[r2SCAN] cubic ReTaO6 (Fm-3m): ρ = 6.91 g/cm³, energy relative to the most stable decomposition products = 33 meV atom⁻¹, cohesive energy = 6.31 eV atom⁻¹
[r2SCAN+rVV10] Cs4S5 (Cm): cell volume per atom = 36 A^3/atom